## AmFr₂O₄ (#139)
DFT (r2SCAN) results
hole effective mass mh* in the (001) plane: 3.3 m0

## ZnSeO4 (Pnma)
DFT (r2SCAN) results
G-modulus: 34.0 GPa
elastic modulus: 87.8 GPa
Poisson's ratio: 0.29
density: 4.63 g cm⁻³
bulk modulus under hydrostatic loading: 65.4 GPa
universal anisotropy index A^U: 0.30

## CrMnRhSi (#216)
DFT (r2SCAN) results
volume: 12.8 Å³/atom

## CsCuICl6 (P1)
r²SCAN+rVV10 results
magnitude of ms(Cu) with SOC: 0.55 μ_B
net μ_spin (SOC): 1.00 μB per formula unit